DFT results

Q: What does rev-vdW-DF2 give for trigonal Au2Ge2ScY (space group P3m1) (+1.6% equibiaxial strain in (0001))?
A: The strain-induced change in total energy is 7.060 meV atom⁻¹ and the average in-plane stress (tensile positive) is 3.548 GPa.

Task: estimate the r2SCAN result for orthorhombic Bi3O4Se2Y (space group Amm2) (-1% equibiaxial strain in (001)).
Answer: strain-induced change in total energy 2.426 meV atom⁻¹ and average in-plane stress (tensile positive) -2.202 GPa

Q: What does rVV10 give for SrCaI4 (space group P2/m) (+1% biaxial strain in the (100) plane)?
A: The strain-induced change in total energy is 0.770 meV atom⁻¹ and the average in-plane stress (tensile positive) is 0.287 GPa.

Task: estimate the r2SCAN result for trigonal Al6N5P (space group P31m) (+2.4% biaxial strain in (0001), no Poisson relaxation).
Answer: strain-induced change in total energy 17.84 meV atom⁻¹ and average in-plane stress (tensile positive) 9.890 GPa

Task: estimate the vdW-DF3-opt1 result for orthorhombic BiHf2NaO6 (space group Imm2) (ε_[001] = -1%, uniaxial).
Answer: strain-induced change in total energy 0.826 meV atom⁻¹ and uniaxial tensile stress (negative in compression) -1.893 GPa

Q: What does PBEsol give for orthorhombic K2Li2Se4Ti (space group C222) (+2.25% shear, axes [100] and [001])?
A: The strain-induced change in total energy is 0.490 meV atom⁻¹ and the shearing stress is 0.266 GPa.

Task: estimate the LDA result for triclinic AsGe2P2SbZn2 (space group P1) (+2.4% biaxial strain in (001), no Poisson relaxation).
Answer: strain-induced change in total energy 12.87 meV atom⁻¹ and average in-plane stress (tensile positive) 3.705 GPa

Task: estimate the LDA result for orthorhombic AlNbO4 (space group Cmmm) (ε_[100] = -3%, uniaxial).
Answer: strain-induced change in total energy 18.80 meV atom⁻¹ and uniaxial tensile stress (negative in compression) -19.92 GPa